Computed values

At the r2SCAN level, a (110)-oriented AlRuTaV surface [No. 216] (4.4 Å film) shows a surface energy per unit area of 2.53 J/m^2.
At the rev-vdW-DF2 level, the (0001) surface of RuRh3 [P63/mmc] (4.3 Å film) (remark: doubtful: it includes the strain energy of another functional's geometry) shows a surface energy per unit area of 2.49 J/m^2.